- L12 Pt3Fe (space group Pm-3m, #221), As_Pt, 1 in 24: GGA-PBEsol (remark: not the ground state) density of electronic states g(E) within roughly 0.4 eV on either side of the Fermi level 1.076 states/eV per atom, near-E_F spin polarization -46.80 %, total spin magnetic moment of the cell 33.64 μB, maximum site-projected spin moment 3.271 μB
- NaCa2AgBr6 (space group R3), In substituting for Ca (site 1 of 2), 1 in 6: vdW-DF-C09 (remark: doubtful: it includes the strain energy of another functional's geometry) substitutional energy 4.6 eV